We ran DFT-r2SCAN on Co2FeSi (Fm-3m) and found that its modulus of rigidity is 124 GPa and its Young's modulus E is 315 GPa. When SrNiRh (Imma) is calculated with DFT-r2SCAN, the modulus of rigidity is 42 GPa and the Young's modulus E is 109 GPa. When K3Hg4F12 (Pm, monoclinic) is calculated with r2SCAN+rVV10, the modulus of rigidity is 12 GPa and the Young's modulus E is 32 GPa. When NeP2 (P-3m1, trigonal) is calculated with r2SCAN+D4, the modulus of rigidity is 15 GPa and the Young's modulus E is 36 GPa. When VAs (Cmcm, orthorhombic) is calculated with DFT-r2SCAN, the modulus of rigidity is 79 GPa and the Young's modulus E is 191 GPa. When LiIr (P-6m2, hexagonal) is calculated with DFT-r2SCAN, the modulus of rigidity is 67 GPa and the Young's modulus E is 176 GPa. We ran DFT-r2SCAN on Zr2MoIn (P4/mmm, tetragonal) and found that its modulus of rigidity is 48 GPa and its Young's modulus E is 127 GPa. We ran DFT-r2SCAN on pyrite-type CuS2 and found that its modulus of rigidity is 37 GPa and its Young's modulus E is 98 GPa. When CaLuMn4Si4 (P4/mmm, tetragonal) is calculated with DFT-r2SCAN, the modulus of rigidity is 61 GPa and the Young's modulus E is 148 GPa. We ran DFT-r2SCAN on CuCd2GaS4 (I-42m, tetragonal) and found that its modulus of rigidity is 24 GPa and its Young's modulus E is 65 GPa. When TlPd2Te3 (P-3m1, trigonal) is calculated with DFT-r2SCAN, the modulus of rigidity is 14 GPa and the Young's modulus E is 35 GPa. We ran DFT-r2SCAN on CuInSeS (Cc, monoclinic) and found that its modulus of rigidity is 25 GPa and its Young's modulus E is 68 GPa. We ran DFT-r2SCAN on Cs3AuO (P63/mmc) and found that its modulus of rigidity is 3 GPa and its Young's modulus E is 9 GPa. When NaTl (Fd-3m, cubic) is calculated with DFT-r2SCAN, the modulus of rigidity is 9 GPa and the Young's modulus E is 25 GPa. We ran DFT-r2SCAN on SrPt6As2 (Pa-3) and found that its modulus of rigidity is 42 GPa and its Young's modulus E is 117 GPa. When cubic Laves phase HfCo2 is calculated with DFT-r2SCAN, the modulus of rigidity is 90 GPa and the Young's modulus E is 232 GPa. We ran DFT-r2SCAN on Fe3Ni13 (P4/mmm, tetragonal) and found that its modulus of rigidity is 105 GPa and its Young's modulus E is 271 GPa. We ran DFT-PBEsol on ZrTaN (P4/nmm, tetragonal) and found that its modulus of rigidity is 102 GPa and its Young's modulus E is 267 GPa. We ran r2SCAN+rVV10 on cubic double perovskite Ba2MgWO6 and found that its modulus of rigidity is 86 GPa and its Young's modulus E is 215 GPa. When Li3MgZn (R3m) is calculated with DFT-r2SCAN, the modulus of rigidity is 13 GPa and the Young's modulus E is 34 GPa. We ran DFT-r2SCAN on CdAsP (I212121, orthorhombic) and found that its modulus of rigidity is 25 GPa and its Young's modulus E is 64 GPa. We ran r2SCAN+rVV10 on OsSbS (P21/c, monoclinic) and found that its modulus of rigidity is 110 GPa and its Young's modulus E is 271 GPa. When Hf2ZrIrN (Cmcm, orthorhombic) is calculated with DFT-r2SCAN, the modulus of rigidity is 92 GPa and the Young's modulus E is 238 GPa. We ran DFT-r2SCAN on TiNbRe2 (Fm-3m, cubic) and found that its modulus of rigidity is 118 GPa and its Young's modulus E is 308 GPa. We ran r2SCAN+rVV10 on Hf2Pd (I4/mmm, tetragonal) and found that its modulus of rigidity is 60 GPa and its Young's modulus E is 159 GPa. When K2Pd3S4 (Fddd) is calculated with r2SCAN+rVV10, the modulus of rigidity is 12 GPa and the Young's modulus E is 32 GPa. We ran DFT-r2SCAN on Li3BS3 (Pnma) and found that its modulus of rigidity is 13 GPa and its Young's modulus E is 34 GPa. When SiAs4Se8 (F-43m) is calculated with r2SCAN+rVV10, the modulus of rigidity is 8 GPa and the Young's modulus E is 23 GPa. We ran DFT-r2SCAN on CdPb7 (Fm-3m) and found that its modulus of rigidity is 9 GPa and its Young's modulus E is 26 GPa. When Pm3Er (P63/mmc, hexagonal) is calculated with DFT-r2SCAN, the modulus of rigidity is 21 GPa and the Young's modulus E is 54 GPa. We ran DFT-r2SCAN on MgFe4 (I4/m) and found that its modulus of rigidity is 54 GPa and its Young's modulus E is 140 GPa. When Ba4MnTiO8 (Cmmm, orthorhombic) is calculated with r2SCAN+U, the modulus of rigidity is 57 GPa and the Young's modulus E is 147 GPa.